r²SCAN+rVV10 gives tetragonal AgCu2AsTe4 (I-42m) a formation enthalpy of -0.02 eV/atom. r²SCAN gives cubic Ta$_4$Ba$_3$O$_{12}$ (#229) a formation enthalpy of -3.21 eV/atom. r²SCAN predicts that tetragonal Zr$_5$Te$_4$ (#87) has a formation enthalpy of -0.96 eV/atom. r²SCAN gives Y2CuAl3 (R-3m) a formation enthalpy of -0.51 eV/atom. r²SCAN predicts that orthorhombic Nb$_4$GeC$_2$ (#63) has a formation enthalpy of -0.61 eV/atom. r²SCAN gives tetragonal Ni$_6$WV (#123) a formation enthalpy of -0.14 eV/atom. r²SCAN gives monoclinic SrAs$_3$ (#12) a formation enthalpy of -0.73 eV/atom. r²SCAN predicts that trigonal Al$_2$Cu$_3$Pd$_4$ (#164) has a formation enthalpy of -0.54 eV/atom.